Calculated properties

Task: estimate the DFT-HSE06 result for Ag$_{2}$MgZrO$_{4}$ [P2/m, no. 10].
Answer: calculated least direct gap 3.43 eV and calculated band gap with spin-orbit coupling 3.11 eV

Task: estimate the DFT-r2SCAN result for GaSiAsTe [P3m1, no. 156] (nonmagnetic calculation).
Answer: calculated least direct gap 0.76 eV